DFT results

- SnIn4S8 (R3m), temperature: 300, doping: 20: r²SCAN with spin-orbit coupling conductivity mass with 10²⁰ electrons per cm³ at 300 K 0.28 mₑ, peak power factor with electrons at 300 K for 10 fs 1.6 μW/(cm K²), peak power factor with electrons at 300 K for 10 fs along the best axis 1.8 μW/(cm K²), conductivity mass with 10²⁰ holes per cm³ at 300 K 2.50 mₑ, peak power factor with holes at 300 K for 10 fs 23.2 μW/(cm K²), peak power factor with holes at 300 K for 10 fs along the best axis 28.9 μW/(cm K²)
- ScRhTe (F-43m), temperature: 300, doping: 20: r²SCAN with spin-orbit coupling conductivity mass with 10²⁰ electrons per cm³ at 300 K 0.54 mₑ, peak power factor with electrons at 300 K for 10 fs 25.1 μW/(cm K²), peak power factor with electrons at 300 K for 10 fs along the best axis 25.1 μW/(cm K²), conductivity mass with 10²⁰ holes per cm³ at 300 K 0.39 mₑ, peak power factor with holes at 300 K for 10 fs 5.8 μW/(cm K²), peak power factor with holes at 300 K for 10 fs along the best axis 5.8 μW/(cm K²)
- Ba2ZnSb2 (Ibam), temperature: 300, doping: 20: r²SCAN with spin-orbit coupling conductivity mass with 10²⁰ electrons per cm³ at 300 K 0.92 mₑ, peak power factor with electrons at 300 K for 10 fs 7.5 μW/(cm K²), peak power factor with electrons at 300 K for 10 fs along the best axis 11.4 μW/(cm K²), conductivity mass with 10²⁰ holes per cm³ at 300 K 0.57 mₑ, peak power factor with holes at 300 K for 10 fs 6.0 μW/(cm K²), peak power factor with holes at 300 K for 10 fs along the best axis 7.7 μW/(cm K²)
- CsCuZrSe3 (Cmcm), temperature: 300, doping: 20: DFT-r2SCAN conductivity mass with 10²⁰ electrons per cm³ at 300 K 0.74 mₑ, complexity factor with 10²⁰ electrons per cm³ at 300 K 6.7, peak power factor with electrons at 300 K for 10 fs 23.2 μW/(cm K²), peak power factor with electrons at 300 K for 10 fs along the best axis 69.7 μW/(cm K²), ratio of the best axis's peak power factor with electrons at 300 K to the worst axis's at that doping 375.0, conductivity mass with 10²⁰ holes per cm³ at 300 K 0.55 mₑ